VMo2AlN4 in P3m1 was studied in PET-OMAD-S (machine-learned potential), where its lowest optical phonon at the zone centre (negative if imaginary) equals 79.38 cm⁻¹.
Measurements on SrH4O2Br2 (phase not stated) find a formation enthalpy of -1330 kJ/mol (single crystal). Within MS0, SrH4O2Br2 in C2/m is found to have a formation energy of -1.5 eV per atom.